Calculated properties

r2SCAN gives the Cu₂MgBa (112̄0) surface (space group P6₃/mmc) (9.0 Å thick layer) a calculated band gap of 0.00 eV.

PET-OMAD-S (machine-learned potential) predicts that Mg3Y4Bi (space group R-3m) has a lowest optical phonon at the zone centre (negative if imaginary) of 66.64 cm⁻¹.

revM11 gives HfCu₂Te₃ (space group P1̄) a calculated widest gap near the Fermi level of 4.892 eV and a calculated gap between filled and empty levels of 4.892 eV.

PBEsol predicts that the (110) surface of ScZrZn2 (space group P4/mmm) (4.6 Å film) has a surface energy of 1.67 J/m2.

PBEsol+DMFT gives Ge incorporated on the Si sublattice (Ge_Si) in wurtz-stannite FeCu₂SiS₄ (substitution level 1/4) a largest lasting moment of a d shell in the paramagnet of 3.785 μB and a largest instantaneous moment of a d shell of 3.825 μB.

TM gives a neutral interstitial C atom (Cᵢ) in Pt₆RhRu (space group P4/mmm) (supercell of 32 atoms) a density of states within about 0.4 eV of the Fermi level of 1.372 states/eV per atom.

r2SCAN predicts that Os incorporated on the Ru sublattice (Os_Ru) in RuSrGe₃ (space group I4mm) (substitution level 1/5) has a density of states within about 0.4 eV of the Fermi level of 0.513 states/eV per atom.

r2SCAN gives the In₃CuCo (112̄0) surface (space group P3m1) (6.6 Å thick layer) (remark: doubtful) a density of states within about 0.2 eV of the Fermi level of 0.590 states/eV per atom.

r2SCAN gives Zr incorporated on the Ti sublattice (Zr_Ti) (next to 2 Al, 12 Co and 2 Ti) in AlCo₈TaTi₂ (space group Pmm2) (substitution level 1/4) (remark: doubtful) a density of states within about 0.4 eV of the Fermi level of 0.932 states/eV per atom and a largest spin moment on one atom of 1.473 μB.

HSE06 predicts that Co incorporated on the Ni sublattice (Co_Ni) in NiSc₂ (space group Fd3̄m) (substitution level 1/8) (remark: doubtful: it includes the strain energy of another functional's geometry) has a substitution energy of 1.04 eV.

r2SCAN predicts that Zn incorporated on the Ga sublattice (Zn_Ga) in GaAu (space group Pnma) (substitution level 1/16) has a lattice constant a of 6.143 Å, a lattice constant b of 3.590 Å, a lattice constant c of 6.397 Å, a mean distance from the doped site to its 8 nearest neighbours of 2.734 Å and a change in volume per atom of -0.609 %.

PET-OMat-S (machine-learned potential) gives the neutral As vacancy (V_As) (site 3 of 5) in GaIn₇P₃As₅ (space group P1) (32 atoms per supercell, pure elements as reference) a formation energy of 2.16 eV.

MGGAC predicts that Al₂MgTe₄ (space group Ama2) has a hole mass (harmonic mean over directions) of 0.751 m_e.

r2SCAN gives AlIn₃PAs₃ (space group Pm) a calculated widest gap near the Fermi level of 0.766 eV and a calculated gap between filled and empty levels of 0.766 eV.

HSE06 predicts that the neutral Ga vacancy (V_Ga) (next to 6 Hf and 8 Pd) in Ga₂Pd₃Hf (space group P3̄m1) (36 atoms per supercell, pure elements as reference) (remark: doubtful: it includes the strain energy of another functional's geometry) has a formation energy of 2.43 eV.

LDA predicts that the ZnCu₂SiS₃Te (010) surface (space group Cm) (7.5 Å thick layer) has an electron affinity of 3.72 eV.

r2SCAN+rVV10 gives Ni incorporated on the Cu sublattice (Ni_Cu) in CuTi₂H₂ (space group I4/mmm) (substitution level 1/5) a density of states within about 0.4 eV of the Fermi level of 0.710 states/eV per atom.

sX-LDA predicts that the SrRbCl₂Br (100) surface (space group P4/mbm) (7.6 Å thick layer) has a calculated band gap of 5.31 eV.

PBEsol predicts that Co₅FeB₂ (space group P2₁) has a formation energy of -0.23 eV/atom.

PET-OMAD-S (machine-learned potential) gives the neutral Cd vacancy (V_Cd) (site 1 of 3) in Zn₂Cd₃S₄Te (space group Imm2) (30 atoms per supercell, pure elements as reference) a formation energy of 1.93 eV.

r2SCAN predicts that a neutral Cd vacancy (site 4 of 4) in Cd4Zn2Se5Te (space group Cm) (36-atom cell, from the pure elements) has a formation energy of 3.51 eV.

r2SCAN gives Cd substituting for Si (site 2 of 4) in SiO2 (space group P1) (1 in 8) a net spin moment of the cell of 2 μB and a largest spin moment on one atom of 0.632 μB.

TM gives a neutral Mg vacancy (next to 2 Cu, 1 Ir, 5 La and 4 Mg) in Mg4La2IrCu (space group Amm2) (24-atom cell, from the pure elements) (remark: doubtful: it includes the strain energy of another functional's geometry) a formation energy of 1.81 eV.

SOGGA gives Au substituting for Pd in Pt5Pd3 (space group R-3m) (1 in 12) a density of states within about 0.4 eV of the Fermi level of 1.551 states/eV per atom.